First-principles data

1. theta-TaN in P-6m2, Zn substituting for Ta, 1 in 18: PET-OMAD-S (machine-learned potential) ΔE_sub 3.03 eV
2. RhSnS in P-1, Te_S, substituted fraction x = 1/12: DFT-HSE06 (remark: doubtful: it includes the strain energy of another functional's geometry) ΔE_sub 0.63 eV
3. Hf2ZrN2 in R3m, H_N (next to 3 Hf and 3 Zr), substituted fraction x = 1/14: DFT-r2SCAN ΔE_sub 3.78 eV
4. Rh3Sn in Pm-3m, In substituting for Sn, 1 in 8: r2SCAN+SOC ΔE_sub 0.31 eV
5. WIr3 in Pm-3m, Ta_W, substituted fraction x = 1/8: MS2 (remark: doubtful: it includes the strain energy of another functional's geometry) ΔE_sub -1.71 eV
6. BaCu2O2 in I41/amd, Au substituting for Cu, 1 in 12: DFT-r2SCAN ΔE_sub 0.46 eV
7. CaTiO3 in Imma, P_O (4-fold site), substituted fraction x = 1/24: DFT-PBEsol ΔE_sub 7.77 eV
8. Ba3Mg2As4 in C2/m, Rb_Ba (6-fold site), substituted fraction x = 1/12: MACE-MPA-0 (machine-learned potential) ΔE_sub 1.54 eV